Computed values

| Compound | Symmetry | System | Method | Remark | E_vac − EF [eV] |
|---|---|---|---|---|---|
| (001) HfTa5Mo6 surface | No. 71 | thickness t = 20.4 Å | r²SCAN+SOC | - | 4.7 |
| (110) NbRu3Co2Al4 surface | No. 99 | thickness t = 8.5 Å | DFT-PBEsol | - | 4.7 |
| Zr6AlO | R-3 | (11-20) surface, 8.4 Å film | DFT-r2SCAN | - | 3.6 |
| (010) CrPdAs surface | No. 62 | thickness t = 5.7 Å | DFT-HSE06 | - | 4.6 |
| (001) CuSn2 surface | No. 62 | thickness t = 17.6 Å | DFT (LDA) | - | 4.7 |
| Hf4Rh3Zn | I4/mmm | (100) surface, 6.9 Å film | r²SCAN+SOC | doubtful: the cells may differ in a second way, such as a distortion that only some of them made, so their differences needn't come from the stated change | 4.2 |
| Zr3Se4Te2 | - | neutral vacant selenium site (site 2 of 2) in a sheet, 27 atoms/cell | DFT-r2SCAN | - | 4.8 |
| (100) LaCu2P2 surface | No. 129 | thickness t = 4.2 Å | DFT-PBEsol | - | 4.0 |